* the gas-phase dissociative electron attachment e⁻ + YCl3(CO) → YCl2(CO) + Cl⁻: PBE0-D3(BJ)//ωB97X-D3(BJ) (remark: not checked against measurements) Eth (thermochemical, 0 K) 1.33 eV